Simulation summary

a CsNiI3(10-10) slab (P63/mmc) (20.5 Å thick) was studied in HSE06 (remark: not the ground state), where its average nearest-neighbor distance ⟨dNN⟩ equals 3.021 Å, its vertical distance between the film's topmost and bottommost nuclei equals 18.55 Å and its closest atom–atom distance equals 2.741 Å.

Within PBEsol, the (100) surface of MnRh5Cu2 (I4/mmm) (7.5 Å film) is found to have an average nearest-neighbor distance ⟨dNN⟩ of 2.562 Å, a vertical distance between the film's topmost and bottommost nuclei of 5.601 Å and a closest atom–atom distance of 2.544 Å.

a MnFe3Ni(110) slab (I4mm) (9.8 Å thick) was studied in r2SCAN, where its average nearest-neighbor distance ⟨dNN⟩ equals 2.426 Å, its vertical distance between the film's topmost and bottommost nuclei equals 8.201 Å and its closest atom–atom distance equals 2.350 Å.

a UCo(110) slab (I213) (8.8 Å thick) was studied in PBEsol, where its average nearest-neighbor distance ⟨dNN⟩ equals 2.541 Å, its vertical distance between the film's topmost and bottommost nuclei equals 7.027 Å and its closest atom–atom distance equals 2.520 Å.

Within r2SCAN, the (11-20) surface of Sn3SeTe2 (P-3m1) (8.7 Å film) is found to have an average nearest-neighbor distance ⟨dNN⟩ of 2.866 Å, a vertical distance between the film's topmost and bottommost nuclei of 6.788 Å and a closest atom–atom distance of 2.764 Å.

Within PBEsol, a TiNiAl6(010) slab (C2/m) (7.8 Å thick) is found to have an average nearest-neighbor distance ⟨dNN⟩ of 2.574 Å, a vertical distance between the film's topmost and bottommost nuclei of 6.431 Å and a closest atom–atom distance of 2.382 Å.

Within PBEsol, the (10-10) surface of Y2Fe3Si (P63/mmc) (13.2 Å film) is found to have an average nearest-neighbor distance ⟨dNN⟩ of 2.580 Å, a vertical distance between the film's topmost and bottommost nuclei of 12.10 Å and a closest atom–atom distance of 2.338 Å.

a Ba2RhPdGa(101) slab (P4/nmm) (8.5 Å thick) was studied in r2SCAN, where its average nearest-neighbor distance ⟨dNN⟩ equals 2.775 Å, its vertical distance between the film's topmost and bottommost nuclei equals 7.235 Å and its closest atom–atom distance equals 2.400 Å.

Within r2SCAN, a CuIn2PSe2(100) slab (I-4m2) (10.3 Å thick) is found to have an average nearest-neighbor distance ⟨dNN⟩ of 2.466 Å, a vertical distance between the film's topmost and bottommost nuclei of 8.774 Å and a closest atom–atom distance of 2.344 Å.

Within r2SCAN, a CdHg2STe2(100) slab (Imm2) (8.9 Å thick) is found to have an average nearest-neighbor distance ⟨dNN⟩ of 2.657 Å, a vertical distance between the film's topmost and bottommost nuclei of 7.340 Å and a closest atom–atom distance of 2.476 Å.

A (110)-oriented film of Ba3Zn2Ge4 (approximately 8 Å thick, indexed in the ordered unit cell, with Mg on the outermost Zn sites) was studied in PBEsol, where its average nearest-neighbor distance ⟨dNN⟩ equals 2.758 Å, its thickness between the outermost atoms equals 7.191 Å and its substituent–host NN distance in the slab equals 2.568 Å.

Within r2SCAN, an Ir3B2(010) slab (Fdd2) (12.0 Å thick) is found to have an average nearest-neighbor distance ⟨dNN⟩ of 2.095 Å, a vertical distance between the film's topmost and bottommost nuclei of 10.90 Å and a closest atom–atom distance of 2.035 Å.